| compound | symmetry | case | functional | remark | γ$_{surf}$ [J/m2] |
|---|---|---|---|---|---|
| Mg$_{3}$Hf$_{2}$ intermetallic | R$\bar{3}$m, #166 | (11$\bar{2}$0) surface plane, 7.9 Å thick | LDA | doubtful: it includes the strain energy of another functional's geometry | 1.49 |
| As1 Cd1 In1 S1 (11$\bar{2}$0) | R3m, #160 | 12.7 Å thick | HSE06 | - | 0.44 |
| Fe$_{2}$CoNi$_{2}$ intermetallic | R$\bar{3}$m, #166 | (10$\bar{1}$1) surface plane, 8.5 Å thick | PET-OMat-S (machine-learned potential) | - | 2.40 |
| Pd$_{5}$AuAl$_{6}$ intermetallic | P2/m, #10 | (001) surface plane, 6.5 Å thick | r²SCAN | - | 1.32 |
| Ag1 P1 S1 (100) | Pnma, #62 | 11.8 Å thick | r2SCAN+rVV10 | doubtful: it includes the strain energy of another functional's geometry | 0.41 |
| As5 La6 P1 (010) | C2/m, #12 | 12.9 Å thick | r²SCAN | - | 1.19 |
| SrAg2Te2 | P-3m1 | (10-11) surface, 7.1 Å film | PET-OMat-S (machine-learned potential) | - | 0.14 |
| PtCu2 | I41/amd | (001) surface, 11.1 Å film | r2SCAN+SOC | - | 1.92 |